Calculated properties

Compound & Symmetry & Method & Quadrupole coupling size (Ge) [MHz] & Highest NQR line (Ge) [MHz] \\
\hline
orthorhombic ordered Sr0.25Ca0.75Ge0.25Si0.75 & Pmm2 & r2SCAN & 52.7 & 8.65 \\